Q: What does SevenNet-0 (machine-learned potential) give for monoclinic Cl2 F4 Rb2 Ti1 (space group C2/m)?
A: The E_form is -2.8 eV per atom.